Crystal & Method & Remark & Work of separation [J/m²] \\
\hline
R$\bar{3}$m B$_6$As (01$\bar{1}$2) with a Fm$\bar{3}$m Pt (110) overlayer & r2SCAN+rVV10 & this method failed a lab check: work of separation & 3.46 \\